DFT results

At the r2SCAN+rVV10 level, Ba2 Bi1 S4 Tl1 (C2/m) shows an average electron effective mass of 0.34 m_0.
According to r2SCAN+rVV10, I1 Sb1 Se1 (F-43m) has an average electron effective mass of 0.40 m_0.